Q: What does SG4 give for TaRh3 (No. 194) (lattice fixed to that of TaCo3)?
A: The density of states within about 0.2 eV of the Fermi energy is 0.450 states/eV per atom.